First-principles data

LiSi2N3 [Cmc21], holes in the valence band by HSE06 + SOC => 600 K Seebeck coefficient when doped to 1e+18 carriers per cubic centimeter 762 μV K⁻¹, 600 K Seebeck coefficient when doped to 1e+19 carriers per cubic centimeter 564 μV K⁻¹, 600 K Seebeck coefficient when doped to 1e+20 carriers per cubic centimeter 366 μV K⁻¹, 600 K Seebeck coefficient when doped to 1e+21 carriers per cubic centimeter 173 μV K⁻¹
ε-molybdic anhydride, conduction-band electrons by HSE06 + SOC => 600 K Seebeck coefficient when doped to 1e+18 carriers per cubic centimeter -678 μV K⁻¹, 600 K Seebeck coefficient when doped to 1e+19 carriers per cubic centimeter -480 μV K⁻¹, 600 K Seebeck coefficient when doped to 1e+20 carriers per cubic centimeter -285 μV K⁻¹, 600 K Seebeck coefficient when doped to 1e+21 carriers per cubic centimeter -108 μV K⁻¹
Ga4BiAs3 [Amm2], conduction-band electrons by r²SCAN + SOC (remark: The undoped crystal's own electrons and holes change the coefficient by 10 μV/K or more up to 10¹⁹ per cm³ at 300 K, up to 10¹⁹ at 600 K and up to 10²⁰ at 900 K, and the second set's often at heavier doping and lower temperature too. Those values hang on the overlap, and on giving electrons and holes the same relaxation time. r2SCAN can close a real gap. HSE06 gives these bands a gap of 0.04 eV) => 600 K Seebeck coefficient when doped to 1e+18 carriers per cubic centimeter -23 μV K⁻¹, 600 K Seebeck coefficient when doped to 1e+19 carriers per cubic centimeter -52 μV K⁻¹, 600 K Seebeck coefficient when doped to 1e+20 carriers per cubic centimeter -120 μV K⁻¹
Ca6Ge2NF [Fm-3m], conduction-band electrons by HSE06 + SOC => 600 K Seebeck coefficient when doped to 1e+18 carriers per cubic centimeter -462 μV K⁻¹, 600 K Seebeck coefficient when doped to 1e+19 carriers per cubic centimeter -271 μV K⁻¹, 600 K Seebeck coefficient when doped to 1e+20 carriers per cubic centimeter -114 μV K⁻¹
Sr2Ca2Bi2O [I4/mmm], conduction-band electrons by r²SCAN + SOC (remark: The undoped crystal's own electrons and holes change the coefficient by 10 μV/K or more up to 10¹⁸ per cm³ at 900 K, and the second set's often at heavier doping and lower temperature too. Those values hang on the gap, and on giving electrons and holes the same relaxation time. r2SCAN usually makes a gap too narrow. HSE06 gives these bands a gap of 0.76 eV) => 600 K Seebeck coefficient when doped to 1e+18 carriers per cubic centimeter -414 μV K⁻¹, 600 K Seebeck coefficient when doped to 1e+19 carriers per cubic centimeter -227 μV K⁻¹, 600 K Seebeck coefficient when doped to 1e+20 carriers per cubic centimeter -86 μV K⁻¹
indium orthovanadate-V, conduction-band electrons by r²SCAN + SOC => 600 K Seebeck coefficient when doped to 1e+18 carriers per cubic centimeter -742 μV K⁻¹, 600 K Seebeck coefficient when doped to 1e+19 carriers per cubic centimeter -544 μV K⁻¹, 600 K Seebeck coefficient when doped to 1e+20 carriers per cubic centimeter -347 μV K⁻¹, 600 K Seebeck coefficient when doped to 1e+21 carriers per cubic centimeter -162 μV K⁻¹
SrSi2O5 [Cmce], conduction-band electrons by HSE06 + SOC => 600 K Seebeck coefficient when doped to 1e+18 carriers per cubic centimeter -480 μV K⁻¹, 600 K Seebeck coefficient when doped to 1e+19 carriers per cubic centimeter -285 μV K⁻¹, 600 K Seebeck coefficient when doped to 1e+20 carriers per cubic centimeter -115 μV K⁻¹
Sr2ZrGeO6 [Fm-3m], electrons by HSE06 + SOC => 600 K Seebeck coefficient when doped to 1e+18 carriers per cubic centimeter -685 μV K⁻¹, 600 K Seebeck coefficient when doped to 1e+19 carriers per cubic centimeter -487 μV K⁻¹, 600 K Seebeck coefficient when doped to 1e+20 carriers per cubic centimeter -294 μV K⁻¹, 600 K Seebeck coefficient when doped to 1e+21 carriers per cubic centimeter -128 μV K⁻¹
SrTi(PO4)2 [C2/c], holes in the valence band by HSE06 + SOC => 600 K Seebeck coefficient when doped to 1e+18 carriers per cubic centimeter 815 μV K⁻¹, 600 K Seebeck coefficient when doped to 1e+19 carriers per cubic centimeter 616 μV K⁻¹, 600 K Seebeck coefficient when doped to 1e+20 carriers per cubic centimeter 418 μV K⁻¹, 600 K Seebeck coefficient when doped to 1e+21 carriers per cubic centimeter 220 μV K⁻¹
Li3IrH6 [Pnma], holes in the valence band by HSE06 + SOC => 600 K Seebeck coefficient when doped to 1e+18 carriers per cubic centimeter 758 μV K⁻¹, 600 K Seebeck coefficient when doped to 1e+19 carriers per cubic centimeter 560 μV K⁻¹, 600 K Seebeck coefficient when doped to 1e+20 carriers per cubic centimeter 364 μV K⁻¹, 600 K Seebeck coefficient when doped to 1e+21 carriers per cubic centimeter 180 μV K⁻¹
BaZr2F10 [C2/c], holes in the valence band by HSE06 + SOC (remark: The holes are so heavy that they may hop rather than move in bands, which the calculation assumes) => 600 K Seebeck coefficient when doped to 1e+18 carriers per cubic centimeter 835 μV K⁻¹, 600 K Seebeck coefficient when doped to 1e+19 carriers per cubic centimeter 636 μV K⁻¹, 600 K Seebeck coefficient when doped to 1e+20 carriers per cubic centimeter 438 μV K⁻¹, 600 K Seebeck coefficient when doped to 1e+21 carriers per cubic centimeter 241 μV K⁻¹
Ba6HfO8 [Fm-3m], conduction-band electrons by HSE06 + SOC => 600 K Seebeck coefficient when doped to 1e+18 carriers per cubic centimeter -528 μV K⁻¹, 600 K Seebeck coefficient when doped to 1e+19 carriers per cubic centimeter -332 μV K⁻¹, 600 K Seebeck coefficient when doped to 1e+20 carriers per cubic centimeter -160 μV K⁻¹, 600 K Seebeck coefficient when doped to 1e+21 carriers per cubic centimeter -93 μV K⁻¹
AlSiO3 [P-31m], electrons by r²SCAN + SOC => 600 K Seebeck coefficient when doped to 1e+18 carriers per cubic centimeter -852 μV K⁻¹, 600 K Seebeck coefficient when doped to 1e+19 carriers per cubic centimeter -654 μV K⁻¹, 600 K Seebeck coefficient when doped to 1e+20 carriers per cubic centimeter -456 μV K⁻¹, 600 K Seebeck coefficient when doped to 1e+21 carriers per cubic centimeter -260 μV K⁻¹
MgZnO2 [R-3m], holes in the valence band by r²SCAN + SOC => 600 K Seebeck coefficient when doped to 1e+18 carriers per cubic centimeter 867 μV K⁻¹, 600 K Seebeck coefficient when doped to 1e+19 carriers per cubic centimeter 669 μV K⁻¹, 600 K Seebeck coefficient when doped to 1e+20 carriers per cubic centimeter 472 μV K⁻¹, 600 K Seebeck coefficient when doped to 1e+21 carriers per cubic centimeter 284 μV K⁻¹
tetragonal yttrium digermanate, conduction-band electrons by HSE06 + SOC => 600 K Seebeck coefficient when doped to 1e+18 carriers per cubic centimeter -484 μV K⁻¹, 600 K Seebeck coefficient when doped to 1e+19 carriers per cubic centimeter -289 μV K⁻¹, 600 K Seebeck coefficient when doped to 1e+20 carriers per cubic centimeter -119 μV K⁻¹
CuScAs2O7 [C2], conduction-band electrons by HSE06 + SOC => 600 K Seebeck coefficient when doped to 1e+18 carriers per cubic centimeter -484 μV K⁻¹, 600 K Seebeck coefficient when doped to 1e+19 carriers per cubic centimeter -289 μV K⁻¹, 600 K Seebeck coefficient when doped to 1e+20 carriers per cubic centimeter -117 μV K⁻¹
diindium trisulfide (In2S3) [I41md], conduction-band electrons by r²SCAN + SOC => 600 K Seebeck coefficient when doped to 1e+18 carriers per cubic centimeter -435 μV K⁻¹, 600 K Seebeck coefficient when doped to 1e+19 carriers per cubic centimeter -242 μV K⁻¹, 600 K Seebeck coefficient when doped to 1e+20 carriers per cubic centimeter -89 μV K⁻¹
Mg2TiSnO6 [R3], conduction-band electrons by HSE06 + SOC => 600 K Seebeck coefficient when doped to 1e+18 carriers per cubic centimeter -732 μV K⁻¹, 600 K Seebeck coefficient when doped to 1e+19 carriers per cubic centimeter -534 μV K⁻¹, 600 K Seebeck coefficient when doped to 1e+20 carriers per cubic centimeter -338 μV K⁻¹, 600 K Seebeck coefficient when doped to 1e+21 carriers per cubic centimeter -153 μV K⁻¹
chalcopyrite MgSiP2 [I-42d], holes by HSE06 + SOC => 600 K Seebeck coefficient when doped to 1e+18 carriers per cubic centimeter 637 μV K⁻¹, 600 K Seebeck coefficient when doped to 1e+19 carriers per cubic centimeter 444 μV K⁻¹, 600 K Seebeck coefficient when doped to 1e+20 carriers per cubic centimeter 277 μV K⁻¹, 600 K Seebeck coefficient when doped to 1e+21 carriers per cubic centimeter 144 μV K⁻¹
CsK2Sc(PO4)2 [P-3m1], holes in the valence band by HSE06 + SOC => 600 K Seebeck coefficient when doped to 1e+18 carriers per cubic centimeter 827 μV K⁻¹, 600 K Seebeck coefficient when doped to 1e+19 carriers per cubic centimeter 628 μV K⁻¹, 600 K Seebeck coefficient when doped to 1e+20 carriers per cubic centimeter 430 μV K⁻¹, 600 K Seebeck coefficient when doped to 1e+21 carriers per cubic centimeter 231 μV K⁻¹
SnW2O8 [P2/c], holes by r²SCAN + SOC (remark: The holes are so heavy that they may hop rather than move in bands, which the calculation assumes) => 600 K Seebeck coefficient when doped to 1e+18 carriers per cubic centimeter 845 μV K⁻¹, 600 K Seebeck coefficient when doped to 1e+19 carriers per cubic centimeter 647 μV K⁻¹, 600 K Seebeck coefficient when doped to 1e+20 carriers per cubic centimeter 448 μV K⁻¹, 600 K Seebeck coefficient when doped to 1e+21 carriers per cubic centimeter 250 μV K⁻¹
BaCdSbF [P4/nmm], holes in the valence band by HSE06 + SOC => 600 K Seebeck coefficient when doped to 1e+18 carriers per cubic centimeter 522 μV K⁻¹, 600 K Seebeck coefficient when doped to 1e+19 carriers per cubic centimeter 334 μV K⁻¹, 600 K Seebeck coefficient when doped to 1e+20 carriers per cubic centimeter 152 μV K⁻¹, 600 K Seebeck coefficient when doped to 1e+21 carriers per cubic centimeter 65 μV K⁻¹
cesium hexafluoroniobate(V) (CsNbF6) [R-3], conduction-band electrons by HSE06 + SOC (remark: The electrons are so heavy that they may hop rather than move in bands, which the calculation assumes) => 600 K Seebeck coefficient when doped to 1e+18 carriers per cubic centimeter -863 μV K⁻¹, 600 K Seebeck coefficient when doped to 1e+19 carriers per cubic centimeter -664 μV K⁻¹, 600 K Seebeck coefficient when doped to 1e+20 carriers per cubic centimeter -466 μV K⁻¹, 600 K Seebeck coefficient when doped to 1e+21 carriers per cubic centimeter -265 μV K⁻¹
BaSrSn [Pnma], holes by HSE06 + SOC => 600 K Seebeck coefficient when doped to 1e+18 carriers per cubic centimeter 66 μV K⁻¹, 600 K Seebeck coefficient when doped to 1e+19 carriers per cubic centimeter 307 μV K⁻¹, 600 K Seebeck coefficient when doped to 1e+20 carriers per cubic centimeter 146 μV K⁻¹, 600 K Seebeck coefficient when doped to 1e+21 carriers per cubic centimeter 27 μV K⁻¹